Calculated properties

SevenNet-0 (machine-learned potential) predicts that Nb6TlIn intermetallic (space group P-4m2, tetragonal) (2/2 SL) has a formation energy per atom of 0.11 eV per atom.

DFT-PBEsol gives strontium calcium vanadium oxide (SrCaVO3) (space group P2/m, monoclinic) (1/1 SL) (remark: not the ground state) a formation energy per atom of -2.41 eV per atom.

PBEsol+D3(BJ)-ATM predicts that dititanium carbide (Ti2C) (space group P-3m1, trigonal) has a formation energy per atom of -0.67 eV per atom.

DFT-HSE06 predicts that BiTaO4 (space group I41/amd) has a formation energy per atom of -2.13 eV per atom.

N12 gives niobium telluride (Nb3Te) (space group Pm-3n, cubic) a formation energy per atom of -0.31 eV per atom.

DFT-PBEsol predicts that Au2Ti intermetallic (space group Cmcm, orthorhombic) has a formation energy per atom of -0.37 eV per atom.

DFT-PBEsol gives TaNbMn2Fe2 intermetallic (space group Pmma, orthorhombic) (2/2 SL) a formation energy per atom of -0.23 eV per atom.

DFT-HSE06 gives CsCu3KP2Rb (space group R3m, rhombohedral) (1/1 SL) a formation energy per atom of -0.37 eV per atom.

rSCAN gives Sc3InS6 (space group R3) (remark: doubtful: it includes the strain energy of another functional's geometry) a formation energy per atom of -1.83 eV per atom.

DFT-PBEsol predicts that AuAlSn intermetallic (space group P42/mmc, tetragonal) (1/1 SL) has a formation energy per atom of -0.21 eV per atom.

MACE-MPA-0 (machine-learned potential) gives HfPdNiAl intermetallic (space group F-43m, cubic) a formation energy per atom of -0.69 eV per atom.

DFT-HSE06 predicts that calcium lanthanum copper germanide (CaLaCu2Ge4) (space group Amm2, orthorhombic) has a formation energy per atom of -0.55 eV per atom.

MACE-MPA-0 (machine-learned potential) gives TaNbCo8Cu2 intermetallic (space group P-4m2, tetragonal) (1/1 SL) a formation energy per atom of -0.06 eV per atom.

PET-OMat-S (machine-learned potential) gives B2SbP (space group Pmc21) a formation energy per atom of 0.08 eV per atom.

DFT-PBEsol predicts that W6SnPb intermetallic (space group Pm-3, cubic) (1/1 SL) has a formation energy per atom of 0.53 eV per atom.

DFT-PBEsol gives yttrium bismuth indium oxide (YBiIn2O6) (space group P-6m2, hexagonal) (2/2 SL) a formation energy per atom of -1.99 eV per atom.

DFT (LDA) gives Mg2Pt2AlGa intermetallic (space group P-6m2, hexagonal) (1/1 SL) (remark: doubtful: it includes the strain energy of another functional's geometry) a formation energy per atom of -0.76 eV per atom.

DFT-PBEsol gives ytterbium palladium platinum antimonide (Yb2PdPtSb2) (space group P-4m2, tetragonal) (1/1 SL) a formation energy per atom of -0.94 eV per atom.

TM predicts that hafnium tantalum silicide (HfTaSi) (space group Ima2, orthorhombic) (remark: doubtful: it includes the strain energy of another functional's geometry) has a formation energy per atom of -0.77 eV per atom.

DFT-PBEsol gives Sc4RuCo intermetallic (space group I422, tetragonal) a formation energy per atom of -0.34 eV per atom.

WC gives tetragonal scheelite BiVO4 (space group I41/a) (remark: doubtful: it includes the strain energy of another functional's geometry) a formation energy per atom of -2.03 eV per atom.

DFT-r2SCAN gives InGa3P2As2 (space group P-4m2) a formation energy per atom of -0.44 eV per atom.

PET-OMat-S (machine-learned potential) predicts that CdCoNiIn intermetallic (space group F-43m, cubic) (remark: not the ground state) has a formation energy per atom of 0.11 eV per atom.

vdW-DF2 gives Co2FeGa2Ir2Zn (space group P4mm, tetragonal) (1/1 SL) (remark: doubtful: it includes the strain energy of another functional's geometry) a formation energy per atom of -0.03 eV per atom.

DFT-PBEsol gives Zn3Co intermetallic (space group I4/mmm, tetragonal) a formation energy per atom of -0.05 eV per atom.

DFT-r2SCAN predicts that FeRuNi2Au4 intermetallic (space group P4mm, tetragonal) (1/1 SL) (remark: doubtful: the cells may be in different spin or electronic states, so their differences needn't come from the stated change) has a formation energy per atom of 0.11 eV per atom.

PET-MAD-S 1.6+D3(BJ) (machine-learned potential) gives ordered Zn0.5Cd0.5As2 (space group F222, orthorhombic) (1/1 SL) a formation energy per atom of -0.12 eV per atom.

SevenNet-0 (machine-learned potential) gives Y2Ni2Cu2ZnCd (space group Pc) (2 + 2 superlattice) a formation energy per atom of -0.27 eV per atom.

DFT-PBEsol predicts that Mn3Ni intermetallic (space group P-6m2, hexagonal) has a formation energy per atom of -0.01 eV per atom.

LAK gives titanium palladium germanide (TiPdGe) (space group Pnma, orthorhombic) (remark: doubtful: it includes the strain energy of another functional's geometry) a formation energy per atom of -0.60 eV per atom.

DFT-HSE06 gives HfZrAl3 intermetallic (space group Cc, monoclinic) (2/2 SL) (remark: doubtful: it includes the strain energy of another functional's geometry) a formation energy per atom of -0.55 eV per atom.

DFT-r2SCAN gives CuAl5 (space group P4/mmm) a formation energy per atom of -0.06 eV per atom.